Calculated properties

According to HSE06 on r2SCAN geometries, an O atom (bonded to 1 Ga and 2 Zn; 3.63 Å from the defect) at interstitial H (charge -1; as a hydroxyl; nearest metals Ga at 2.4 Å, In at 2.4 Å, Zn at 2.4 Å, In at 2.7 Å and Ga at 3.4 Å) in amorphous InGaZnO₄ cooled from the melt at 3 K/ps (remark: such values missed their lab check; a learned potential made the glass; metals trap two of the electrons, and in HSE06 such forms are almost never as stable as charge +1; includes a lasting rearrangement of the glass) has a nuclear quadrupole coupling constant C_Q of ¹⁷O of 3.19 MHz.